DFT results

RuZn<sub>3</sub> [I4/mmm] was studied in DFT (r2SCAN), where its minimum Ru–Zn interatomic distance equals 2.59 Å and its shortest Zn–Zn distance equals 2.59 Å.
Within r2SCAN+rVV10, CsSrNbS4 [P21/m] is found to have a minimum Nb–S interatomic distance of 2.26 Å, a minimum Sr–S interatomic distance of 3.03 Å and a minimum Cs–S interatomic distance of 3.50 Å.